Computed values

rhombohedral ScAlO₃ [R32] | SevenNet-l3i5+D3(BJ) (machine-learned potential) | lowest optical phonon at the zone centre (negative if imaginary) 201.6 cm⁻¹
WSSe, sheet | HSE06@PBE | electron affinity 3.40 eV
α-quartz SiO₂ | DFT (PBEsol) | lattice constant a 4.958 Å | lattice constant c 5.452 Å | density 2.579 g/cm³ | mean distance to the nearest neighbour 1.621 Å; vs experimental value: a = 4.903, c = 5.393 Å (quartz), density = 2.6 g/cm³ (α-quartz, single crystal)
monoclinic Al₃As₂Sb [P2/m] | DFT (r2SCAN) | density of states within about 0.4 eV of the Fermi level 0.349 states/eV per atom
SrZrO3 [R3m] | DFT (PBEsol) | hole mass (harmonic mean over directions) 1.326 m_e
rhombohedral LiAuCl₂ [R3̄m] | PBE+D3 | calculated smallest direct gap 1.421 eV
ScPbPBr2 [P-6m2] | rVV10 | hole mass (harmonic mean over directions) 0.935 m_e
Ti2CoNiGe2 [Pmn21] | PET-OMat-S (machine-learned potential) | lowest optical phonon at the zone centre (negative if imaginary) 98.23 cm⁻¹
Ge7Si [Pmm2], +1.5% biaxial strain in the (100) plane | GFN1-xTB (tight binding) | energy relative to the unstrained cell 4.183 meV/atom | mean in-plane stress, positive in tension 1.820 GPa
trigonal Cd₂ZnS₂Se [P3m1] | DFT (PBE) | hole mass (harmonic mean over directions) 0.320 m_e
monoclinic PtCuAl₂ [P2/m], biaxially strained by +1.5% in the (001) plane | DFT (PBEsol) | volume 14.2 Å³/atom
trigonal Cd₂BiAsS₆ [P3̄1m], ordered, space group P3̄1m, 67% unlike pairs | PET-MAD-S 1.6 (machine-learned potential) | volume 25.2 Å³/atom
tetragonal KPbAs [P4₂/mmc] | DFT (PBEsol) | lowest optical phonon at the zone centre (negative if imaginary) -118.1 cm⁻¹
monoclinic MgPbGe₂N₄ [Cm] | DFT (PBE) | calculated smallest direct gap 1.440 eV
cubic perovskite RbPbBr₃ | DFT-LDA | volume 38.1 Å³/atom
orthorhombic CoAl₂ [Cmcm] | MACE-MPA-0 (machine-learned potential) (remark: doubtful: it relaxed to a cell whose proportions differ from the given one's by over 8%) | bulk modulus 146 GPa
trigonal C₃Si₅ [P3m1] | GFN1-xTB (tight binding) | volume 13.7 Å³/atom
tetragonal Mg₄STe₃ [P4̄m2], biaxially strained by +1.5% in the (001) plane | DFT (PBE) | strain normal to the (001) plane -2.287 %
tetragonal In₂GaAlAs₄ [I4̄] | PET-OMat-S (machine-learned potential) | volume 26.4 Å³/atom
ScNi3 [Pm-3m] | DFT (PBEsol) | volume 12.2 Å³/atom
SiGe [C2/m] | DFT (PBE) | lattice constant a 13.16 Å | lattice constant b 3.970 Å | lattice constant c 11.22 Å | density 3.785 g/cm³ | mean distance to the nearest neighbour 2.401 Å | β of the conventional cell 115.2 °
scheelite-type BaWO4 [I41/a] | DFT (PBE) (remark: doubtful: it includes the strain energy of another functional's geometry) | formation energy -2.65 eV/atom; vs experimental value: formation enthalpy = -407.7 kcal/mol (298 K)
TaMoS2Te2 [P3m1] | r2SCAN+D3(BJ) | density of states within about 0.2 eV of the Fermi level 0.532 states/eV per atom
cubic C [Fd3̄m], biaxially strained by +1% in the (001) plane | PET-MAD-S 1.6 (machine-learned potential) | energy relative to the unstrained cell 3.604 meV/atom | mean in-plane stress, positive in tension 10.32 GPa